r²SCAN on r²SCAN+rVV10 geometries run on hydroxylated anatase TiO2(001) at a terminal OH coverage of 4.7 nm⁻², O atom (in Cl2HOTi; bonded to H and Ti, and to Ti of the surface) of the adsorbed product of the step O-TiCl3* + H2O → O-TiCl2(OH)* + HCl (earlier: TiCl4 binds at O-H and loses Cl as HCl), coverage 0.78 per nm² (remark: the real surface's full reconstruction is left out; the product may have lower forms) finished: Bader electrons gained by the adsorbate upon core-hole creation (overestimates the charge transfer) = 0.31